Calculated properties

rhombohedral ordered In0.5Al0.5P (space group R3m), -1.2% [11-20] uniaxial strain by r2SCAN => hole effective mass (harmonic mean over directions) 0.298 m0, elastic strain energy 1.167 meV per atom, stress along the uniaxial loading direction (positive for tension) -1.356 GPa
trigonal AlAs6Ga5 (space group P31m) by SCAN => hole effective mass (harmonic mean over directions) 0.143 m0
PdNiGeSi (space group P4mm) by LDA (remark: doubtful: it includes the strain energy of another functional's geometry) => E_f -0.40 eV atom⁻¹
cubic Ca3SSr (space group Pm-3m) by PET-OMAD-S (machine-learned potential) => Hill-averaged shear modulus GH 12.29 GPa, Young's modulus (Voigt–Reuss–Hill average) 31.39 GPa, elastic constant C11 37.13 GPa, elastic constant C12 16.69 GPa, elastic constant C44 13.90 GPa